Mn6Co5Pt(0 0 1) surface in Immm, No. 71, 18.2 Å film
functional: HISS
remark: doubtful: the cells may be in different spin or electronic states, so their differences needn't come from the stated change
N(E) within ~0.2 eV of E_F: 0.364 states/eV per atom
spin polarization ratio near the Fermi energy: -35.84 %

Pd3AgTe(0 1 0) surface in P21/m, No. 11, 9.4 Å film
functional: DFT (PBEsol)
N(E) within ~0.2 eV of E_F: 0.434 states/eV per atom

Fe3As(1 1 1) surface in Pm-3m, No. 221, 8.3 Å film
functional: DFT (LDA)
N(E) within ~0.2 eV of E_F: 1.277 states/eV per atom
spin polarization ratio near the Fermi energy: -29.41 %
maximum local spin moment: 1.946 μ_B
magnetocrystalline anisotropy energy (MAE, easy axis positive): 0.117 meV per atom
E_MCA/A of the film (> 0 for easy axis): 1.421 mJ/m²
orbital magnetic moment μ_L of the most magnetic species: 0.044 μ_B

Hf2NbAg in P4/mmm
functional: DFT (r2SCAN)
N(E) within ~0.2 eV of E_F: 0.946 states/eV per atom
average v_F: 3.838 10⁵ m/s

CaCu2Al2 in P4/nmm, No. 129
functional: DFT (r2SCAN)
remark: doubtful
N(E) within ~0.2 eV of E_F: 0.409 states/eV per atom

Ta2Rh3(0 1 0) surface in Fdd2, No. 43, 13.1 Å film
functional: DFT (r2SCAN)
N(E) within ~0.2 eV of E_F: 0.837 states/eV per atom

LaAg2Zn(11-20) surface in R-3m, No. 166, 9.1 Å film
functional: r2SCAN+SOC
N(E) within ~0.2 eV of E_F: 0.736 states/eV per atom

Ba2CuZn(1 1 0) surface in Amm2, No. 38, 9.8 Å film
functional: HSE12
N(E) within ~0.2 eV of E_F: 0.695 states/eV per atom